DFT results

## CrNbTe4Zr (Cm, #8)
DFT (r2SCAN) results
average volume per atom: 27.1 Å³/atom